DFT results

| crystal | symmetry | system | method | calculated minimum direct band gap [eV] | expt. |
|---|---|---|---|---|---|
| Bi1 Na1 O6 Sn2 | P4/mmm | - | DFT (r2SCAN) | 3.612 | - |
| 1T-SnSe2 | P-3m1 | - | DFT (LDA) | 0.907 | smallest direct gap = 1.97 eV (CdI2 type, single crystal, 77 K, allowed direct transitions, optical absorption edge) |
| C₁₇H₂₂B₁₀ | P-1 | at a pressure of 1.5 GPa | HSE06+D3(BJ) | 2.639 | - |
| LuSiNO2 | Imma | on the lattice of LuTiNO2 | WC | 1.480 | - |